DFT results

With HSE06+D3, we obtain for orthorhombic MgSnS2 (Pnma, No. 62) a computed band gap Eg of 2.59 eV.
With the study of a molecule's splitting in DFT (r²SCAN, on a path from the gas that only a learned potential relaxed), we obtain for the (001) surface of Ca4WO7 (P21) (remark: on (001)) a DFT-r2SCAN reaction barrier for H2 dissociation starting from the free molecule and clean surface of 0 eV.
With r2SCAN meta-GGA, we obtain for a (110) slab of orthorhombic nickel ferrite (Imma, No. 74) (remark: may be polar) a surface formation energy of 1.47 J m-2.
Calculations on a (110) slab of tetragonal TbYSb2 (P4/mmm, No. 123) with r2SCAN meta-GGA yield a surface formation energy of 0.61 J m-2.
With r2SCAN meta-GGA, we obtain for orthorhombic Ti3BN (Pmn2_1, No. 31) a heat of formation of -1.22 eV/atom.
Calculations on Y7InN7 (P4/mmm) with r2SCAN meta-GGA yield a shear modulus of 99 GPa and a Young's modulus E of 236 GPa.
Calculations on a (010) slab of orthorhombic CsYZnTe3 (Cmcm, No. 63) with HSE06, as a correction to r²SCAN+rVV10 yield an IP_HSE06 of 3.07 eV and an EA (HSE06, most stable surface) of 0.96 eV.
Calculations on a (010) slab of monoclinic ScZr2Ir3SnTe2 (Cm, No. 8) with r2SCAN meta-GGA yield a r²SCAN adsorption energy E_ads of molecularly adsorbed CH4 of -0.28 eV.
Calculations on a H_i center in orthorhombic LaBi2Cu3O3Se3 (Pmmn, No. 59) with r²SCAN, against HSE06's band edges yield a donor ionisation energy (EC − ED) of 0.72 eV, an acceptor ionization energy of 1.09 eV, an ionisation energy of the defect's deepest level with respect to the closer band edge of 0.72 eV and a formation energy of H_i⁺ at the VBM of 0.84 eV.
Calculations on a (101) slab of tetragonal Ag5Bi4S9 (I4/mmm, No. 139) with r²SCAN+rVV10 yield a surface formation energy of 0.47 J m-2.
With r²SCAN+rVV10, we obtain for orthorhombic GeSbAsTe5 (Pnma, No. 62) a computed band gap Eg of 0.00 eV.
Calculations on hexagonal LiRe3N6 (P6_3/mcm, No. 193) with r2SCAN meta-GGA yield a crystal density of 9.70 g/cm^3, a formation energy with respect to competing phases of 279 meV atom⁻¹, a cohesive energy (E_coh) of 5.31 eV/atom and a total density of states (TDOS) at EF of 0.36 per eV per atom.
With HSE06 hybrid DFT, we obtain for monoclinic Cs2Ga(NH2)F4 (P2_1, No. 4) an average volume per atom of 17.8 Å^3/atom.
With r2SCAN meta-GGA, we obtain for hexagonal TaNb2N3 (P-6, No. 174) a crystal density of 9.91 g/cm^3, a formation energy with respect to competing phases of -2 meV atom⁻¹, a cohesive energy (E_coh) of 7.22 eV/atom and a total density of states (TDOS) at EF of 0.11 per eV per atom.
Calculations on orthorhombic La2Zn2O5 (Pnma, No. 62) (element: O, temperature: 1200, vacancies: 2) with PET-MAD corrected by r²SCAN+U, by classical dynamics yield a log10 of the O tracer diffusion coefficient (or its upper bound) at 1200 K with 2% O vacancies, from MD with a DFT-corrected potential of -6.42 cm²/s and a log O-ion conductivity (or upper bound) at 1200 K with 2% O vacancies of -0.41 log₁₀ of S/cm.
With r²SCAN+rVV10, we obtain for rhombohedral CsRbNi9In11 (R3m, No. 160) a shear modulus of 29 GPa and a Young's modulus E of 71 GPa.